Formula & Case & Functional & Remark & Result \\
\hline
bare Cu(110) & ordered monolayer of the carboxylic acid C19H38O2 (R-COOH → RCOO* + ½ H2, R = octadecyl), 5.58 molecules per nm², 1 per cell & BEEF-vdW on rev-vdW-DF2 geometries & this kind of calculation missed its lab check; such changes were mostly too negative; a thicker slab binds a little more weakly & change in work function on coating 0.08 eV \\
bare Au(111) & ordered monolayer of the carboxylic acid C12H24O2 (R-COOH → RCOO* + ½ H2, R = undecyl), 5.49 molecules per nm², 2 per cell & r2SCAN+rVV10 on rev-vdW-DF2 geometries & this kind of calculation missed its lab check; such changes were mostly too negative; without the herringbone reconstruction & change in work function on coating -0.79 eV \\
(111) face of bare silver & ordered monolayer of the amine C18H39N (R-NH2 → RNH2*, R = octadecyl), grafting density 5.56 molecules/nm², 2 per simulation cell & r2SCAN+rVV10 on rev-vdW-DF2 geometries & this kind of calculation missed its lab check; such changes were mostly too negative; not every molecule is bonded to the surface & change in work function on coating -1.87 eV \\
bare AlN(101̄0) surface & ordered monolayer of the carboxylic acid C12H24O3 (R-COOH → RCOO* + H*, R = 11-hydroxyundecyl, H* on a surface anion), grafting density 4.32 molecules/nm², 2 per simulation cell & BEEF-vdW on rev-vdW-DF2 geometries & this kind of calculation missed its lab check; such changes were mostly too negative & change in work function on coating (the step in the vacuum level, with no band bending) -0.34 eV \\
(111) face of bare iridium & ordered monolayer of the carboxylic acid C12H25NO2 (R-COOH → RCOO* + ½ H2, R = 11-aminoundecyl), grafting density 3.93 molecules/nm², 1 per simulation cell & rev-vdW-DF2 & this kind of calculation missed its lab check; such changes were mostly too negative & change in work function on coating -2.86 eV \\
(111) face of bare platinum & ordered monolayer of the sulfonic acid C8H18O3S (R-SO3H → RSO3* + ½ H2, R = octyl), grafting density 5 molecules/nm², 1 per simulation cell & optB88-vdW on rev-vdW-DF2 geometries & this kind of calculation missed its lab check; such changes were mostly too negative; noisy by about 0.05 eV; includes a rearrangement of the surface & change in work function on coating -2.41 eV \\
(111) face of bare rhodium & ordered monolayer of the carboxylic acid C5H10O2 (R-COOH → RCOO* + ½ H2, R = butyl), grafting density 5.36 molecules/nm², 1 per simulation cell & r2SCAN+rVV10 on rev-vdW-DF2 geometries & this kind of calculation missed its lab check; such changes were mostly too negative & change in work function on coating -1.68 eV \\
uncoated rutile-phase TiO₂(110) & ordered monolayer of the carboxylic acid C12H24O2 (R-COOH → RCOO* + H*, R = undecyl, H* on a surface anion), grafting density 2.61 molecules/nm², 1 per simulation cell & optB88-vdW on rev-vdW-DF2 geometries & this kind of calculation missed its lab check; sensitive to the slab's thickness; such changes were mostly too negative & change in work function on coating (the step in the vacuum level, with no band bending) -1.46 eV \\
adsorbate-free wurtzite-structure ZnO(101̄0) & ordered monolayer of C6H6O (R-OH → RO* + H*, R = phenyl, H* on a surface anion), grafting density 2.98 molecules/nm², 1 per simulation cell & optB88-vdW on rev-vdW-DF2 geometries & this kind of calculation missed its lab check; such changes were mostly too negative & change in work function on coating (the step in the vacuum level, with no band bending) -0.64 eV \\